{"formula": "4H-SiC", "sg": "P63mc", "case": "interstitial C next to interstitial H, 4H polytype, charge +1, on the C site with 4 Si at 1.88 to 1.90 Å, atom: C with 1 H at 1.09 Å, 1 C at 1.34 Å and 2 Si at 1.86 Å, part of the defect", "xc": "r²SCAN ΔSCF", "remark": "such values missed their lab check; it made C-H's shift too negative", "core-level C 1s binding-energy shift (relative to the mean over C's sites in the perfect crystal) [eV]": 1.34}
{"formula": "tetragonal Sr₃Hg₂", "sg": "P4/mbm", "case": "r2SCAN-relaxed structure", "xc": "DFT (PBEsol)", "remark": "a lower, magnetic state may exist", "product ρλ of resistivity and mean free path (constant mean free path, along a) [×10⁻¹⁶ Ω m²]": 29.1, "product ρλ of resistivity and mean free path (constant mean free path, along c) [×10⁻¹⁶ Ω m²]": 19.9, "product ρλ of resistivity and mean free path (constant mean free path, from the conductivity's mean over directions) [×10⁻¹⁶ Ω m²]": 25.2}
{"formula": "the aqueous conversion of [Ni(C2H7NO)2(H2O)2]²⁺ (octahedral, triplet, ligand bound by 2 alcohol OH and 2 amine N, protonated at coordinated alcohol O ×2) to [Ni(C2H7NO)2(H2O)3]²⁺ (octahedral, triplet, ligand bound by 2 alcohol OH and 1 amine N, protonated at coordinated alcohol O ×2)", "case": "balanced by liquid water; ligand, in any protonation state: ethanolamine", "xc": "r²SCAN-D4/SMD//B3LYP-D4 with no outer waters", "remark": "not checked against measurements", "standard Gibbs energy change at 25 °C [kJ/mol]": 28.3}
{"formula": "gaseous TaCl5(PMe3)", "case": "name: pentachloro(trimethylphosphine)tantalum", "xc": "ωB97M-V//ωB97X-D3(BJ)", "Cl 3p share of the orbital emptied by vertical ionization [%]": 39, "P 3p share of the orbital emptied by vertical ionization [%]": 34, "C 2p share of the orbital emptied by vertical ionization [%]": 8, "P 3s share of the orbital emptied by vertical ionization [%]": 6, "Ta 5d share of the orbital emptied by vertical ionization [%]": 5, "H 1s share of the orbital emptied by vertical ionization [%]": 5}